[r2SCAN+rVV10] Cs4SrCl6 (R-3c): total magnetic moment per atom = 0.00 μ_B/atom
[r2SCAN+rVV10] KZnP (P63/mmc, No. 194): heat of formation = -0.58 eV/atom